{"compound": "amorphous Ga-Zn mixed oxide with a molar Ga-to-Zn ratio of 1:5", "system": "O atom (bonded to 4 Zn at 1.92 to 2.04 Å), sample 5, generated by quenching, no defect introduced", "method": "LAK on r²SCAN geometries", "remark": "such values missed their lab check; a learned potential made the glass", "¹⁷O quadrupole coupling C_Q (eQV_zz/h) [MHz]": 2.87}
{"compound": "In-Ga-Zn oxide (amorphous, 1:2:1 metal atomic ratio)", "system": "O atom (bonded to 3 Ga; 3.68 Å from the defect) at an O vacancy with one H 3.9 Å away (charge -1; as H on metal; the missing O was bonded to 1 In, 2 Ga and 1 Zn; the metals nearest to the vacant site are Ga at 1.8 Å, In at 2.0 Å, In at 2.2 Å, Zn at 2.5 Å and In at 3.2 Å)", "method": "LAK on r²SCAN geometries", "remark": "such values missed their lab check; a learned potential made the glass; the structure isn't a minimum in HSE06; metals trap two of the electrons, and in HSE06 such forms are almost never as stable as charge +1", "¹⁷O quadrupole coupling C_Q (eQV_zz/h) [MHz]": 4.96}
{"compound": "amorphous Ga-Zn mixed oxide with a molar Ga-to-Zn ratio of 1:1", "system": "O atom (bonded to 2 Ga and 1 Zn; 2.81 Å from the defect) at an O vacancy (charge +2; the missing O was bonded to 2 Ga and 1 Zn; nearest metals Ga at 2.0 Å, Ga at 2.1 Å, Zn at 2.1 Å, Ga at 2.2 Å and Ga at 3.2 Å)", "method": "HSE06 on r²SCAN geometries", "remark": "such values missed their lab check; a learned potential made the glass; includes a lasting rearrangement of the glass", "¹⁷O quadrupole coupling C_Q (eQV_zz/h) [MHz]": 5.37}
{"compound": "In-Ga-Zn oxide (amorphous, 3:1:2 metal atomic ratio)", "system": "O atom (bonded to 4 In; 3.21 Å from the defect) at interstitial H (charge +1; as a hydroxyl; nearest metals Zn at 2.5 Å, In at 2.5 Å, In at 2.8 Å, In at 2.9 Å and Ga at 2.9 Å)", "method": "LAK on r²SCAN geometries", "remark": "such values missed their lab check; a learned potential made the glass", "¹⁷O quadrupole coupling C_Q (eQV_zz/h) [MHz]": -1.49}
{"compound": "amorphous Ga-Zn mixed oxide with a molar Ga-to-Zn ratio of 5:1", "system": "O atom (bonded to 2 Ga and 1 Zn at 1.80 to 2.06 Å), sample 4, generated by quenching, no defect introduced", "method": "LAK on r²SCAN geometries", "remark": "such values missed their lab check; a learned potential made the glass", "¹⁷O quadrupole coupling C_Q (eQV_zz/h) [MHz]": 4.41}
{"compound": "amorphous InGaZnO4 (cooled at 3 K/ps)", "system": "O atom (bonded to 2 Ga and 2 Zn; 3.84 Å from the defect) at interstitial H (charge -1; as a hydroxyl; nearest metals Ga at 2.3 Å, Zn at 2.4 Å, Zn at 2.5 Å, Zn at 2.6 Å and In at 2.6 Å)", "method": "DFT (r2SCAN)", "remark": "such values missed their lab check; a learned potential made the glass; it may ionize in a larger cell; metals trap two of the electrons, and in HSE06 such forms are almost never as stable as charge +1", "¹⁷O quadrupole coupling C_Q (eQV_zz/h) [MHz]": 3.94, "EFG asymmetry parameter η": 0.59}
{"compound": "amorphous In-Ga mixed oxide with a molar In-to-Ga ratio of 1:2", "system": "O atom (bonded to 1 In and 2 Ga at 1.91 to 2.10 Å), sample 7, generated by quenching, no defect introduced", "method": "LAK on r²SCAN geometries", "remark": "such values missed their lab check; a learned potential made the glass", "¹⁷O quadrupole coupling C_Q (eQV_zz/h) [MHz]": 5.13}
{"compound": "In-Ga-Zn oxide (amorphous, 1:1:4 metal atomic ratio)", "system": "O atom (bonded to 1 Ga and 3 Zn; 3.64 Å from the defect) at interstitial H (charge -1; as a hydroxyl; nearest metals Zn at 2.5 Å, Zn at 2.5 Å, Zn at 2.5 Å, Zn at 2.8 Å and Ga at 3.2 Å)", "method": "DFT (r2SCAN)", "remark": "such values missed their lab check; a learned potential made the glass; it may ionize in a larger cell; metals trap two of the electrons, and in HSE06 such forms are almost never as stable as charge +1", "¹⁷O quadrupole coupling C_Q (eQV_zz/h) [MHz]": 1.91, "EFG asymmetry parameter η": 0.40}
{"compound": "In-Ga-Zn oxide (amorphous, 3:2:1 metal atomic ratio)", "system": "O atom (bonded to 1 In and 2 Ga; 2.70 Å from the defect) at an O vacancy with two H 2.1 and 4.1 Å away (charge +2; as one H on metal and a hydroxyl; the missing O was bonded to 1 In and 2 Ga; the metals nearest to the vacant site are Ga at 2.4 Å, In at 2.5 Å, Ga at 2.6 Å, In at 3.2 Å and In at 3.3 Å)", "method": "DFT (r2SCAN)", "remark": "such values missed their lab check; a learned potential made the glass; the sign means little, as η is near 1", "¹⁷O quadrupole coupling C_Q (eQV_zz/h) [MHz]": 4.09, "EFG asymmetry parameter η": 1}
{"compound": "In-Ga-Zn oxide (amorphous, 3:1:1 metal atomic ratio)", "system": "O atom (bonded to 3 In; 3.61 Å from the defect) at an O vacancy holding two H (charge +2; as one H on metal and a hydroxyl; the missing O was bonded to 3 In and 1 Zn; nearest metals In at 2.1 Å, In at 2.2 Å, Zn at 2.7 Å, In at 2.7 Å and Zn at 2.9 Å)", "method": "LAK on r²SCAN geometries", "remark": "such values missed their lab check; a learned potential made the glass", "¹⁷O quadrupole coupling C_Q (eQV_zz/h) [MHz]": 5.23}
{"compound": "amorphous In-Ga mixed oxide with a molar In-to-Ga ratio of 3:1", "system": "O atom (bonded to 4 In at 2.15 to 2.23 Å), sample 7, generated by quenching, no defect introduced", "method": "LAK on r²SCAN geometries", "remark": "such values missed their lab check; a learned potential made the glass", "¹⁷O quadrupole coupling C_Q (eQV_zz/h) [MHz]": -2.07}
{"compound": "amorphous In-Ga oxide (In:Ga = 1:1)", "system": "O atom (neighbours In at 2.22 Å (which has 5 O), In at 2.24 Å (5 O), Ga at 2.24 Å (5 O), In at 2.30 Å (5 O); 2.42 Å from the defect) at an O vacancy (charge +2; the missing O was bonded to 2 In and 1 Ga; nearest metals In at 1.9 Å, In at 2.3 Å, Ga at 2.6 Å, Ga at 3.1 Å and In at 3.2 Å)", "method": "DFT (r2SCAN)", "remark": "such values missed their lab check; a learned potential made the glass", "¹⁷O quadrupole coupling C_Q (eQV_zz/h) [MHz]": -3.32, "EFG asymmetry parameter η": 0.70}